Ga2 O7 V2 (C2/m) by r²SCAN => mh* (harmonic average over directions) 1.320 m_e, maximum local spin moment 0.824 μB
Ni2V2O7 (nickel pyrovanadate) (C2/c) by r2SCAN+rVV10 (remark: not the ground state) => mh* (harmonic average over directions) 2.658 m_e, maximum local spin moment 1.630 μB
S1 Se3 Sn2 Sr2 (Cm) by r²SCAN => mh* (harmonic average over directions) 0.124 m_e, energy relative to the composition-weighted average of SrSnS2 and SrSnSe2 in their Cm forms -2.960 meV atom⁻¹
Ge1 N4 Si1 Sn2 (Cm) by TASK => mh* (harmonic average over directions) 0.602 m_e
Al5P2As3 (C2) by r2SCAN+D4 => mh* (harmonic average over directions) 0.311 m_e
Ag1 Ba2 O6 Sb1 (I4/m) by PBEsol (remark: doubtful) => mh* (harmonic average over directions) 2.232 m_e
Cs2KMoBrCl5 (I4mm) by HSE06 (remark: doubtful) => mh* (harmonic average over directions) 3.436 m_e
Pd4 Sb4 Ti3 (I-42m) by r²SCAN (remark: doubtful) => mh* (harmonic average over directions) 0.795 m_e
Ba3 In2 O4 S2 (I4/mmm) by PBEsol => mh* (harmonic average over directions) 0.434 m_e, modulus of rigidity (Hill average) 33.60 GPa, VRH Young's modulus 87.66 GPa, single-crystal elastic constant C11 129.6 GPa, single-crystal elastic constant C12 98.96 GPa
GaAlNP (Pmc21) by r²SCAN => mh* (harmonic average over directions) 0.475 m_e
Al1 Ga1 La2 O6 (P2_1/c) by HISS (remark: doubtful) => mh* (harmonic average over directions) 1.425 m_e
Mg4Zn4TeSSe6 (Cm) by r²SCAN => mh* (harmonic average over directions) 0.406 m_e
Pb3Ti2SnO9 (Cm) by AM05 => mh* (harmonic average over directions) 0.649 m_e
NaAlI4 (sodium tetraiodoaluminate) (I-4) by r2SCAN+rVV10 => mh* (harmonic average over directions) 2.232 m_e
Ca2 In1 La1 Se4 (P2/m) by MS1 (remark: doubtful: the gap is so narrow that the bands may be inverted) => mh* (harmonic average over directions) 0.494 m_e
Be1 H1 Sb1 Sr1 (P3m1) by LDA => mh* (harmonic average over directions) 0.998 m_e
Mg1 N2 W1 (P6_3/mmc) by r²SCAN => mh* (harmonic average over directions) 0.370 m_e
Cd1 K2 S4 Sn1 (I-4) by r²SCAN => mh* (harmonic average over directions) 0.889 m_e
Br2 Cd1 I2 Pb1 (C2/m), 2D form, N = 2 layers by r2SCAN+D3(BJ) (remark: doubtful) => mh* (harmonic average over directions) 0.752 m_e
Hf4 S4 Se3 Te1, 2D form by r²SCAN => mh* (harmonic average over directions) 0.213 m_e, mixing energy relative to isostructural HfSTe and HfSSe sheets 1.760 meV atom⁻¹
Ba1 Ca2 O1 Sb2 Sr1 (I4mm) by r2SCAN+rVV10 => mh* (harmonic average over directions) 0.254 m_e
Cd3 S2 Se3 Zn2 (Cm) by r²SCAN => mh* (harmonic average over directions) 0.350 m_e
Cd2Hg2SSe3 (Amm2) by HSE06 => mh* (harmonic average over directions) 0.179 m_e, energy relative to the composition-weighted average of Cd4SSe3 and Hg4SSe3 in their Amm2 forms -0.105 meV atom⁻¹
LiSr4Ta2NbO12 (I4/mmm) by r²SCAN (remark: doubtful) => mh* (harmonic average over directions) 1.335 m_e